First-principles data

Q: What does r²SCAN give for HfTiCN (space group P4/mmm, no. 123) (under biaxial strain of -1.6% in the (100) plane)?
A: The density of states N(E) averaged over approximately EF ± 0.2 eV is 0.283 states/eV per atom, the average electron speed at the Fermi level is 6.941 10⁵ m/s, the E_strained − E_unstrained is 11.36 meV atom⁻¹ and the mean in-plane stress σ∥ (positive = tensile) is -10.48 GPa.

Task: estimate the r²SCAN result for In (indium) (space group Im-3m, no. 229).
Answer: density of states N(E) averaged over approximately EF ± 0.2 eV 0.455 states/eV per atom, elastic modulus C11 37.88 GPa, elastic modulus C12 45.08 GPa and elastic modulus C44 6.11 GPa

Task: estimate the optB88-vdW result for Sn2TaSe6 (space group P-3m1, no. 164) (under biaxial strain of +3% in the (0001) plane).
Answer: density of states N(E) averaged over approximately EF ± 0.2 eV 0.353 states/eV per atom, E_strained − E_unstrained 17.26 meV atom⁻¹ and mean in-plane stress σ∥ (positive = tensile) 3.240 GPa

Task: estimate the optB88-vdW result for ε-FeSi-type nickel monosilicide (+1.2% uniaxial strain parallel to [001]).
Answer: density of states N(E) averaged over approximately EF ± 0.2 eV 0.327 states/eV per atom

Q: What does RPBE give for NiAs-type titanium monosulfide?
A: The density of states N(E) averaged over approximately EF ± 0.2 eV is 0.571 states/eV per atom.

Task: estimate the WC result for NbHfC2 (space group P4/mmm, no. 123) (under biaxial strain of +0.8% in the (100) plane).
Answer: density of states N(E) averaged over approximately EF ± 0.2 eV 0.310 states/eV per atom and average electron speed at the Fermi level 6.906 10⁵ m/s

Task: estimate the GGA-PBEsol result for ordered Sn0.5Ge0.5 (space group R-3m, no. 166).
Answer: density of states N(E) averaged over approximately EF ± 0.2 eV 0.177 states/eV per atom and average electron speed at the Fermi level 5.297 10⁵ m/s

Q: What does revPBE give for Ni5CoMn2 (space group Pmmm, no. 47)?
A: The density of states N(E) averaged over approximately EF ± 0.2 eV is 1.097 states/eV per atom, the DOS spin polarization near EF is 16.00 % and the maximum spin magnetic moment on a single atom is 2.863 Bohr magnetons.

Q: What does WC give for NiW (space group P4/mmm)?
A: The density of states N(E) averaged over approximately EF ± 0.2 eV is 0.907 states/eV per atom and the average electron speed at the Fermi level is 4.230 10⁵ m/s.

Task: estimate the GGA-PBE result for TiBiO3 (space group R3m, no. 160) (keeping the BiAlO3 lattice).
Answer: density of states N(E) averaged over approximately EF ± 0.2 eV 0.459 states/eV per atom

Task: estimate the GGA-PBE result for monoclinic tungsten diphosphide.
Answer: density of states N(E) averaged over approximately EF ± 0.2 eV 0.267 states/eV per atom

Task: estimate the GGA-PBE result for Ru5Nb2Ta2Ti (space group P4/mmm, no. 123) (under biaxial strain of +3% in the (001) plane).
Answer: density of states N(E) averaged over approximately EF ± 0.2 eV 1.274 states/eV per atom and mean in-plane stress σ∥ (positive = tensile) 5.285 GPa

Task: estimate the GGA-PBEsol result for Pt7Li (space group Fm-3m, no. 225).
Answer: density of states N(E) averaged over approximately EF ± 0.2 eV 1.061 states/eV per atom, G_VRH 94.82 GPa, aggregate Young's modulus Y (VRH) 253.2 GPa, elastic modulus C11 347.7 GPa, elastic modulus C12 210.3 GPa and elastic modulus C44 117.7 GPa

Q: What does PBEsol+SOC give for Ga2La (space group P6/mmm, no. 191)?
A: The density of states N(E) averaged over approximately EF ± 0.2 eV is 0.563 states/eV per atom and the average electron speed at the Fermi level is 4.488 10⁵ m/s.

Task: estimate the rev-vdW-DF2 result for HfC (hafnium carbide) (space group P63/mmc, no. 194).
Answer: density of states N(E) averaged over approximately EF ± 0.2 eV 0.221 states/eV per atom

Q: What does revTPSS give for Cu3Au-type Cu3Pt (5 GPa) (remark: doubtful)?
A: The density of states N(E) averaged over approximately EF ± 0.2 eV is 0.458 states/eV per atom and the average electron speed at the Fermi level is 5.233 10⁵ m/s.

Task: estimate the PW91+SOC result for Au3SbBi2 (space group P3m1).
Answer: density of states N(E) averaged over approximately EF ± 0.2 eV 0.581 states/eV per atom

Task: estimate the GGA-PBEsol result for NbTiN2 (space group P4/mmm, no. 123) (+0.5% uniaxial strain parallel to [001]).
Answer: density of states N(E) averaged over approximately EF ± 0.2 eV 0.432 states/eV per atom, average electron speed at the Fermi level 8.395 10⁵ m/s, E_strained − E_unstrained 0.409 meV atom⁻¹ and σ_uniaxial (tensile > 0) 3.373 GPa

Q: What does PBEsol+D3 give for AlCaLiP2 (space group Pmmm, no. 47)?
A: The density of states N(E) averaged over approximately EF ± 0.2 eV is 0.508 states/eV per atom.

Task: estimate the r²SCAN+D3(BJ) result for ordered SnS1.5Se0.5 (space group P3m1, no. 156) (keeping the W2S3Se lattice).
Answer: density of states N(E) averaged over approximately EF ± 0.2 eV 0.333 states/eV per atom

Task: estimate the r²SCAN+rVV10 result for PdNi3 (space group R-3m, no. 166).
Answer: density of states N(E) averaged over approximately EF ± 0.2 eV 1.195 states/eV per atom, average electron speed at the Fermi level 3.129 10⁵ m/s, DOS spin polarization near EF -73.72 % and maximum spin magnetic moment on a single atom 0.828 Bohr magnetons

Q: What does GGA-PBEsol give for NbTa2Ge3Si3 (space group C2, no. 5) (+1.5% uniaxial strain parallel to [100])?
A: The density of states N(E) averaged over approximately EF ± 0.2 eV is 0.364 states/eV per atom, the E_strained − E_unstrained is 2.988 meV atom⁻¹ and the σ_uniaxial (tensile > 0) is 4.384 GPa.

Q: What does r²SCAN give for PdCo2Pt3Ni2 (space group P4mm)?
A: The density of states N(E) averaged over approximately EF ± 0.2 eV is 0.944 states/eV per atom, the DOS spin polarization near EF is -66.46 % and the maximum spin magnetic moment on a single atom is 2.127 Bohr magnetons.

Q: What does LAK give for Cu3Ru (space group P4/mmm, no. 123) (+4.5% shear deformation between [110] and [001])?
A: The density of states N(E) averaged over approximately EF ± 0.2 eV is 0.754 states/eV per atom and the average electron speed at the Fermi level is 4.393 10⁵ m/s.